Simulation summary

Compound & Symmetry & Case & Functional & Remark & Result \\
\hline
AlRu & No. 221 & free-standing 1.81 nm thick (111) film, thickness 21 atomic layers, two Al-terminated surfaces, T = 300 K, I ∥ [1-21] & RPBE on rescaled r2SCAN geometries & not checked against measurements & ballistic conductance per width 18.7 G₀/nm; ballistic conductance per cross-sectional area 0.790 ×10¹⁵ S/m²; ratio to the bulk's ballistic conductance per area 0.594; ratio to the bulk's conductivity (at the same constant relaxation time) 0.347 \\
sinoite (Si$_{2}$N$_{2}$O) & - & (v$_{N}$–B$_{Si}$) defect complex, charge 0, atom: N with 1 B at 1.46 Å and 2 Si at 1.74 Å, 1.5 Å from the defect & HSE06 ΔSCF on r2SCAN geometries & such values missed their lab check & core-level N 1s binding-energy shift (relative to the perfect crystal) 0.26 eV \\
gaseous RuMeCl3⁻ & - & doublet, anion of: trichloro(methyl)ruthenium & ωB97X-D3(BJ) & a ground state's spin is unsure & Hirshfeld charge on the Ru atom 0.34 e; Hirshfeld charge on the methyl ligand -0.20 e; least positive Hirshfeld charge on one Cl atom -0.40 e; most positive Hirshfeld charge on one Cl atom -0.34 e; Hirshfeld spin population on the Ru atom 0.84; Hirshfeld spin population on the methyl ligand 0.01 \\
isolated neutral Si–Br atom pair & - & head-on approach along the lowest potential curve found, at the stated c.m. energy & scalar-relativistic PBE0 & not checked against measurements & distance of closest approach (at 1 eV) 1.677 Å; distance of closest approach (at 3 eV) 1.614 Å; distance of closest approach (at 10 eV) 1.470 Å; distance of closest approach (at 30 eV) 1.267 Å; distance of closest approach (at 100 eV) 0.979 Å; distance of closest approach (at 300 eV) 0.722 Å \\
*SiCl$_{3}$CH$_{3}$ → *SiCl$_{2}$CH$_{3}$ + *Cl on the Co/Si-terminated CoSi(100) facet & - & - & RPBE//rev-vdW-DF2 & not checked against measurements; an adsorbed state has a lower form, perhaps behind a barrier & reaction energy (each species adsorbed separately) -0.67 eV \\
FeTi & No. 221 & r2SCAN-relaxed structure & PBEsol & - & ballistic conductance per area (across the (001) plane) 0.372 ×10¹⁵ S/m²; ballistic conductance per area (across the (110) plane) 0.366 ×10¹⁵ S/m²; ballistic conductance per area (across the (111) plane) 0.364 ×10¹⁵ S/m² \\
HfI$_{4}$ + AlH$_{3}$ → HfHI$_{3}$ + AlH$_{2}$I (gas-phase ligand exchange) & - & - & collision-limit rate theory on PW6B95-D3(BJ)//ωB97X-D3(BJ) & not checked against measurements; no saddle was found, and the real rate may be far lower & log10 of an upper bound on the rate constant in cm³ molecule⁻¹ s⁻¹ (100 °C, high-pressure limit) -13.7; log10 of an upper bound on the rate constant in cm³ molecule⁻¹ s⁻¹ (200 °C, high-pressure limit) -12.3; log10 of an upper bound on the rate constant in cm³ molecule⁻¹ s⁻¹ (300 °C, high-pressure limit) -11.3; log10 of an upper bound on the rate constant in cm³ molecule⁻¹ s⁻¹ (400 °C, high-pressure limit) -10.7 \\
P42/nmc-phase Hf$_{0.5}$Zr$_{0.5}$O$_{2}$ with 3.12% Ca cation substitution, charge-compensated by vacancies on 1.56% of O sites, plus uncompensated vacancies on another 1.56% of O sites & - & fully relaxed, single Zr$_{16}$Hf$_{15}$CaO$_{62}$ SQS & LDA & the same calculation in r2SCAN+rVV10 missed its lab check & energy relative to the polar Pca21 phase 17.1 meV per formula unit \\
gaseous ReCl5⁺ & - & doublet, cation of: rhenium pentachloride & ωB97X-D3(BJ) & - & shortest Re-Cl distance (center to ligand) 2.123 Å; longest Re-Cl distance (center to ligand) 2.210 Å; smallest Cl-Re-Cl angle 85 degrees; largest Cl-Re-Cl angle 146 degrees \\
surface-fluorinated bixbyite-type Y$_{2}$O$_{3}$(111) with 3.1 F atoms/nm² in bridging positions & - & etch step HCl(g) → Cl (on 3 Y) + H (on 1 O) (HCl splitting its H-Cl bond, starting over Y and O), 1.94 nm² slab model & HSE06-D3(BJ)//r2SCAN+rVV10 & - & theoretical gap of the thin slab with its surface states (before the step) 5.15 eV; highest occupied level of the slab (before the step, relative to vacuum) -6.79 eV; lowest unoccupied level of the slab (before the step, relative to vacuum) -1.63 eV; theoretical gap of the thin slab with its surface states (with the products adsorbed) 5.20 eV \\
pristine tungsten (110) substrate & - & W atom (in Cl3W; bonded to 3 Cl, and to 3 W of the surface) of reacted WCl5 (split into Cl3W (on W) and 2 × Cl (on W)), adsorption density 0.88 nm⁻² & r2SCAN ΔSCF on r2SCAN+rVV10 geometries & its lab check passed, but had no case like this; other products may be lower; less sure for a transition metal in a compound & core-level W 4f7/2 binding energy (from the Fermi level, calibrated to one measured line) 31.43 eV; core-level W 4f7/2 binding-energy shift (relative to the substrate's own line) 0.04 eV; initial-state part of the W 4f7/2 shift (relative to the substrate's own line) 0.37 eV; final-state (screening) part of the W 4f7/2 shift (relative to the substrate's own line) -0.33 eV \\
ZrPbO$_{3}$ & No. 55 & Ca$_{Pb}$ defect, Wyckoff 4h site, 8 O neighbours at 2.73 Å on average, chemical potentials of the pure elements & rev-vdW-DF2 with HSE06 band edges & not checked against measurements & formation energy with Fermi level in mid gap -3.95 eV; most stable charge with Fermi level in mid gap 0.00 e \\
the gas-phase dissociation InMe2F → InMe2 + F & - & - & ωB97M-V//ωB97X-D3(BJ) & not checked against measurements & bond dissociation energy at 0 K 5.23 eV \\
antipolar orthorhombic (Pbca) ZrO2 with La on 6.25% of the cation sites and compensating vacancies on 1.56% of the O sites, with the dopants filling adjacent cation planes in turn, normal to the polar phase's c axis & - & Zr$_{30}$La$_{2}$O$_{63}$ supercell, zero stress & HSE06 on r2SCAN+rVV10 geometries & not checked against measurements & highest filled level relative to the polar Pca21 phase's (aligned at the anions) -0.08 eV; lowest empty level relative to the polar Pca21 phase's (aligned at the anions) -0.28 eV \\
Cu$_{2}$O(100) with 5.6×10¹⁴ cm⁻² bridging OH (copper native oxide model) & - & reaction OH* + Hacac → acac* + H2O (Hacac = acetylacetone (enol)), slab cell with a surface area of 1.43 nm² & rev-vdW-DF2//r2SCAN+rVV10 & not checked against measurements & reaction energy (from the separated reactants to the adsorbed products) -0.19 eV; reaction energy (from the separated reactants to the separated products) -0.09 eV; desorption energy of the gaseous product 0.09 eV \\
β-ZrF$_{4}$(100) with one additional formula unit of ZrF$_{4}$ & - & reaction Zr(Me2amd)* + 3 F* → ZrF3(Me2amd)(g) (Me2amd = N,N'-dimethylacetamidinate) at the added Zr atom (originally bonded to 6 F), A = 1.54 nm² per surface cell & HSE06-D3(BJ)//r2SCAN+rVV10 & not checked against measurements & desorption energy of the etch product 2.42 eV \\